Task: estimate the r2SCAN+rVV10 result for a (010) slab of CaF6Mn in #12 (14.3 Å thick film).
Answer: magnetic moment 0.38 μB/atom

Q: What does LDA give for MnNi6Sn in #225 (remark: doubtful: it includes the strain energy of another functional's geometry)?
A: The formation energy is -0.06 eV/atom.

Task: estimate the DD-r2SCANH result for ZnTiF6 in Fm-3m.
Answer: computed widest gap near the Fermi level 9.493 eV and computed gap between filled and empty levels 9.493 eV

Q: What does r²SCAN give for Pb substituting for Sn in Ag7Sn in Fm-3m (1 in 4)?
A: The lattice constant a is 8.341 Å, the mean distance from the doped site to its 12 nearest neighbours is 2.982 Å and the change in volume per atom is 0.903 %.